Calculated properties

Compound & Space group & Case & Functional & Remark & Result \\
\hline
H impurity at the bcc-Mo Σ11(113)[1$\bar{1}$0] STGB & - & most stable interstitial site, one solute atom per 0.99 nm² & r2SCAN meta-GGA & this method missed its lab check & impurity segregation energy, bulk Mo interstitial site as zero (negative = exothermic segregation) -0.93 eV \\
4H-SiC(0001), with one OH on each top Si atom & - & N atom (in C8H25HfN4; bonded to 2 C and Hf) of reacted Hf(NMe2)4 (turned into C8H25HfN4 (with H from the slab, on O)), coverage 1.02 per nm² & PBEsol ΔSCF on r2SCAN+rVV10 geometries & its lab check passed, but had no case like this; an idealized termination; other products may be lower & binding energy E$_{b}$ of the nitrogen 1s level with respect to the vacuum level of the surface without adsorbates (calibrated to one measured line) 402.48 eV \\
In-Ga-Zn oxide (amorphous, 5:1:3 metal atomic ratio) & - & O atom (neighbours Zn at 1.91 Å (which has 4 O), Zn at 1.99 Å (5 O), In at 2.13 Å (5 O), Zn at 2.35 Å (5 O)), defect-free, quenched sample 2, 1 eV broadening, energy scale calibrated to ZnO's measured peak & r2SCAN with half a core hole & not checked against measurements; a learned potential made the glass & X-ray absorption cross section at the single peak of the oxygen K edge 1.09 Mb \\
2-atom Pd cluster on the bare (001) surface of tetragonal, β-Mo$_{2}$N-type W$_{2}$N & - & lowest form found, unreacted with the surface & RPBE & the same calculation in r2SCAN+rVV10 missed its lab check; rests on an intact structure that is metastable against reacting with the surface; this method wrongly makes the bulk metal magnetic; the flat form may be barely stable, or a saddle; the surface is metastable, as it has a lower form & excess energy per atom relative to the bulk metal 0.02 eV \\
Ta$_{2}$AlC MAX phase & - & r2SCAN structure & DFT (PBEsol) & - & average Fermi velocity 6.57 ×10⁵ m/s \\
Cu_6 on clean RuO$_{2}$(110) & - & lowest form found, unreacted with the surface & RPBE & the same calculation in r2SCAN+rVV10 missed its lab check; the slab's magnetism may be an artefact & cluster binding energy per atom vs. separated adatoms on the surface (positive = bound) 0.75 eV; energy required to detach a single atom from the cluster onto the bare surface as an isolated adatom 0.58 eV; excess energy per atom relative to the bulk metal 0.57 eV; binding energy per atom relative to free atoms (positive = bound) 2.47 eV; energy cost of dividing into two surface-bound clusters with 4 and 2 atoms 0.39 eV; energy cost of dividing into two surface-bound clusters with 3 and 3 atoms 0.81 eV \\
Ruddlesden-Popper Ca3Hf2O7 & - & (001) film at 0% biaxial strain, space group Cmc21, the ideal Ruddlesden-Popper cell's axes a ≤ b & PBEsol on r2SCAN+rVV10 geometries & not checked against measurements & avg. Ca Born effective charge (BEC, aa component) 2.37 e; average Born effective charge of Ca along the b axis 2.37 e; mean Z*$_{cc}$(Ca) 2.48 e; avg. Hf Born effective charge (BEC, aa component) 5.56 e; average Born effective charge of Hf along the b axis 5.56 e; mean Z*$_{cc}$(Hf) 5.10 e \\
reaction NHBr$_{2}$(g) + e⁻ → NHBr⁻(g, weakly bound fragment complex) + Br(g) & - & - & B2GP-PLYP-D3(BJ)//ωB97X-D3(BJ) & not checked against measurements & thermodynamic threshold energy at 0 K -0.05 eV \\
germanium & - & Ru at a substitutional site, neutral & r2SCAN meta-GGA & - & isotropic on-site force constant of Ru 17.0 eV/Å² \\
beta-silicon nitride & P6$_{3}$/m & interstitial C atom, in its lowest form at each charge & HSE06 hybrid DFT & the supercell may bias an open shell's anisotropy; not checked against measurements & slope of the defect formation energy versus biaxial strain in the (001) plane (tensile positive) for charge state 0 -125 meV/%; rate of change of the formation energy with uniaxial-stress tensile strain along [100], q = 0, lowest value over orientations -88 meV/%; maximum ∂E$_{form}$/∂ε over orientations, uniaxial tension along [100] with lateral relaxation, charge state 0 18 meV/% \\
a shorted capacitor of polar (Pca21) Hf0.5Zr0.5O2 (001) between Mo(110) electrodes & - & 8 cation planes thick, ordered alloy, bcc Mo strained to fit the film, abrupt single-domain model, polarization counted from cubic fluorite, polarized from bottom to top, with one O moved from the film's outermost layer into the electrode at the top interface, one per 79 Å², neutral cell, planes counted from the interface that the polarization points away from & r2SCAN+rVV10 & not checked against measurements & DOS at the Fermi level in cation layer 7 0.0098 per eV per cation; DOS at the Fermi level in cation layer 8 0.19 per eV per cation \\
Ir(111), with a quarter layer of O in fcc hollows (2×2) & - & N atom (bonded to 2 C and Hf; N-C 1.36 to 1.46 Å, N-Hf 2.18 Å; one of 2 alike) of intact adsorbed HfCp(NMe2)3, coverage 0.98 per nm² & r2SCAN on r2SCAN+rVV10 geometries & - & ground-state q$_{Bader}$(N) -1.30 e; q$_{Bader}$(N) with the core hole (hole charge included) -1.23 e; ΔN$_{Bader}$ of the adsorbate (core-hole state minus ground state, overestimates charge transfer) 0.70 \\
Rh & Fm-3m & Nb on Rh's site at the top of the slip by 1/6[11-2] on (111) & PBEsol on r2SCAN geometries & not checked against measurements & E$_{seg}$ at the site nearest the fault plane, negative for binding -0.023 eV; E$_{seg}$ at the most stable site near the fault, negative for binding -0.146 eV \\
fluorine–bromine neutral-atom pair in isolation & - & lowest electronic state found & scalar-relativistic r2SCAN & - & E$_{HOMO}$ at R = 0.45 Å -4.77 eV; E$_{HOMO}$ at R = 0.5 Å -4.31 eV; E$_{HOMO}$ at R = 0.6 Å -4.76 eV; E$_{HOMO}$ at R = 0.7 Å -5.31 eV; E$_{HOMO}$ at R = 0.8 Å -4.96 eV; E$_{HOMO}$ at R = 0.9 Å -4.97 eV \\
In-Ga-Zn oxide (amorphous, 1:3:6 metal atomic ratio) & - & Ga atom (bonded to 4 O; 3.82 Å from the defect) at interstitial H (charge +1; as a hydroxyl; nearest metals Zn at 2.4 Å, Zn at 2.5 Å, Zn at 2.5 Å, Zn at 2.6 Å and Ga at 2.8 Å) & HSE06 on r2SCAN geometries & such values missed their lab check; a learned potential made the glass & quadrupole interaction constant C_Q of the ⁷¹Ga nucleus 14.1 MHz \\
Cu2O & Pn-3m & Ti on Cu's site & r2SCAN with HSE06 band edges & this method missed its lab check on levels & zero-phonon line for electron capture in charge state +2 1.20 eV; relaxation energy E$_{rel}$ (electron capture, initial charge +2) 0.10 eV; spectral width of the emission at T = 300 K (e⁻ capture, initial q = +2) 0.17 eV \\
wurtzite ZnO & P63mc & Cu on Zn's site next to F on O's site, in its lowest form at each charge & HSE06 hybrid DFT & it may have changed its form; not checked against measurements & (+1/0) charge transition level above the VBM at -2% biaxial strain in the (001) plane 2.015 eV \\
methyl-terminated amorphous SiO$_{2}$ with residual OH (2.8 Si-CH$_{3}$ and 1.4 OH per nm²), a model of SiOCH & - & reaction O-H* + SiMe2(nBu)(NMe2) → O-SiMe2(nBu)* + HNMe2 (SiMe2(nBu)(NMe2) = butyl(dimethylamino)dimethylsilane), 1.45 nm² cell, gas at 10 Pa & transition-state theory on ωB97M-V//r2SCAN+rVV10 & r2SCAN+rVV10 missed its lab check on sticking probabilities; one patch of a glass that a learned potential made; the slab may have a lower form & Arrhenius activation energy of the reaction from the adsorbed state at 250 °C 0.57 eV; log k (base 10, k in s⁻¹) for the surface reaction from the adsorbed state at 250 °C 5.9; lg(k$_{rev}$/s⁻¹), T = 250 °C -0.7; log10 of the fraction of impinging molecules that react at 250 °C -4.0 \\
aqueous HI & - & singlet & ωB97M-V/SMD//B3LYP-D4 with no outer waters & - & IAO charge on the most negative donor atom -0.08 e; net atomic charge of the most positive H from IAO population analysis 0.083 e \\
[Sb(C$_{2}$H$_{3}$O$_{2}$)(OH)$_{3}$]⁻ anion in water & - & seesaw, singlet, ligand bound by 1 carboxyl O; ligand, in any protonation state: acetate & B3LYP-D4/C-PCM with no outer waters & - & bond length r(O-H) at the H bearing the most positive charge 0.972 Å; vibrational ZPE 232.9 kJ mol⁻¹; coordination number of antimony 4 \\
amorphous InGaZnO4 of low density (5.24 g/cm³) & - & O atom (bonded to 2 Ga and 1 Zn; 2.88 Å from the defect) at an O vacancy holding two H (charge +2; as one H on metal and a hydroxyl; the missing O was bonded to 2 In and 1 Ga; nearest metals Ga at 1.8 Å, In at 2.3 Å, In at 2.4 Å, Ga at 3.2 Å and In at 3.4 Å) & r2SCAN meta-GGA & not checked against measurements; a learned potential made the glass; without the cell's charged background, about 0.2 eV higher per unit of positive charge; with the core hole its sign may differ & initial-state O 1s core-level binding energy shift relative to the O average in the defect-free film -0.07 eV; initial-state O 1s core-level binding energy shift relative to the same atom in the defect-free structure 0.48 eV \\
the gas-phase reaction BH2OCH(CH2N(CH3)2)(CH3) → BH2OCHCH2N(CH3)2 + CH3 & - & - & a collision-limit estimate on CCSD(T)//PBE0-D3(BJ) with Lindemann falloff & not checked against measurements & decadic logarithm of the maximum rate coefficient in s⁻¹ at 300 °C in 100 Pa of N$_{2}$ -12.2 \\
amorphous Al2O3 with 7.2 OH per nm² & - & reaction O-H* + MoCl5 → O-MoCl4* + HCl at a full inhibitor layer of butylsilane (bound by SiH3(nBu) + H* → SiC4H11* + H2; 2.7 per nm²), less one molecule per cell,, 1.11 nm² cell & r2SCAN+rVV10 & not checked against measurements; one patch of a glass that a learned potential made; the slab has a lower form & E$_{TS}$ relative to the separated reactants -0.29 eV; transition-state energy relative to the adsorbed state 0.98 eV; increase in TS energy caused by the inhibitor, relative to the uninhibited surface, each at its best site 1.03 eV; E(adsorbed products) − E(separated reactants) -0.77 eV; overall energy change of reaction from isolated reactants to isolated products -0.58 eV \\
formation of MoF$_{3}$* and NH* from Mo(NH)F$_{3}$* on the Mo/N-terminated (001) facet of β-phase Mo$_{2}$N & - & - & rev-vdW-DF2 & this method puts whole depositions too far uphill & energy change of the surface reaction, each species adsorbed on its own 0.56 eV \\